Simulation summary

Compound; Theory; Remark; Activation energy (E_a) relative to the adsorbed reactant state [eV]
the reaction CH3C(CH3)OH* → CH3C(CH3)O* + H* on Ir(111); rev-vdW-DF2; this method missed its lab check; 0.68